When Fe migration by the interstitial mechanism in monoclinic HfO2 (P21/c) (path: the lowest for long-range travel, charge +3) is calculated with r2SCAN (remark: a change of spin could lower the barrier; a rival form or path lies close; the supercell may bias an open shell's anisotropy; a doubtful electronic state; it may have changed its form; not checked against measurements), the migration energy at +2% biaxial strain in the (001) plane is 3.434 eV.